DFT results

Li2SrBr4 (space group No. 91), (210) surface
functional: r2SCAN
remark: perhaps lowered by a distortion
surface energy: 0.22 J/m²

TiTa35InSi17C18 (space group No. 156), (10-10) surface
functional: r2SCAN
surface energy: 1.95 J/m²

TbYSb2 (space group No. 164), (11-24) surface
functional: r²SCAN+rVV10
surface energy: 1.09 J/m²

SnGe6 (space group No. 148), (3-1-21) surface
functional: r²SCAN+rVV10
surface energy: 1.14 J/m²

Sr16Bi7PdSc7HfO48 (space group No. 2), (1-10) surface
functional: r2SCAN
surface energy: 1.18 J/m²

Ti3Os5Ge2 (space group No. 166), (10-14) surface
functional: r2SCAN
remark: may be polar
surface energy: 3.03 J/m²

Nd3CuSiS7 (space group P63), (11-21) surface
functional: r2SCAN
surface energy: 0.80 J/m²

Bi3HfTiTa11O36 (space group No. 1), (10-1) surface
functional: r2SCAN
surface energy: 0.82 J/m²

Ge28Sb3 (space group No. 160), (13-41) surface
functional: r²SCAN+rVV10
surface energy: 1.15 J/m²

Cs3Rb2C6 (space group No. 20), (010) surface
functional: r²SCAN+rVV10
surface energy: 0.11 J/m²

NiTeO3 (nickel tellurite) (space group No. 62), (001) surface
functional: r²SCAN+U
surface energy: 0.43 J/m²

LiMgSb (space group No. 131), (101) surface
functional: r²SCAN+rVV10
surface energy: 0.63 J/m²

LaWN3 (space group R3c), (11-20) surface
functional: r2SCAN
surface energy: 1.42 J/m²

ordered Sn0.1Ge0.9 (space group No. 82), (110) surface
functional: r²SCAN+rVV10
surface energy: 1.20 J/m²

Ba5NiPd3Zn (space group No. 36), (041) surface, non-spin-polarized
functional: r2SCAN
surface energy: 0.33 J/m²

Ta2Si (ditantalum silicide) (space group No. 140), (111) surface
functional: r2SCAN
surface energy: 2.75 J/m²

Ti7In2Ga2B8 (space group No. 31), (010) surface
functional: r2SCAN
surface energy: 0.68 J/m²

AgCuGaBS4 (space group No. 82), (101) surface
functional: r²SCAN+rVV10
surface energy: 0.59 J/m²

Nb2O5 (niobium pentoxide) (space group No. 59), (100) surface
functional: r²SCAN+rVV10
surface energy: 0.95 J/m²

zinc silicate phase II, (110) surface
functional: r²SCAN+rVV10
surface energy: 1.29 J/m²

γ-cesium tin bromide, (001) surface
functional: r²SCAN+rVV10
remark: perhaps lowered by a distortion
surface energy: 0.15 J/m²

Rb2CrSe3 (space group No. 12), (20-1) surface
functional: r²SCAN+rVV10
surface energy: 0.26 J/m²

Ti3W3Be4Si2 (space group No. 38), (113) surface
functional: r2SCAN
surface energy: 3.05 J/m²

KCuHfSe3 (space group No. 62), (100) surface
functional: r2SCAN
surface energy: 0.33 J/m²

AuCu3-type HoGa3, (210) surface
functional: r2SCAN
surface energy: 0.96 J/m²

LuOF (lutetium oxyfluoride) (space group No. 129), (101) surface
functional: r2SCAN
surface energy: 0.87 J/m²

Sc2InSe (space group No. 194), (10-10) surface
functional: r2SCAN
surface energy: 0.71 J/m²

Al3RuO6 (space group No. 167), (0001) surface
functional: r2SCAN
surface energy: 1.95 J/m²

Hg6Si2O7 (space group C2/m), (010) surface
functional: r2SCAN
surface energy: 0.41 J/m²

Sc3ZrTiN5 (space group No. 107), (001) surface
functional: PBEsol
surface energy: 1.38 J/m²

Bi2MoO6 (space group No. 41), (110) surface
functional: r2SCAN
surface energy: 0.57 J/m²

Ti2Ni3Pd3 (space group P63/mmc), (10-12) surface, no spin
functional: r2SCAN
surface energy: 2.19 J/m²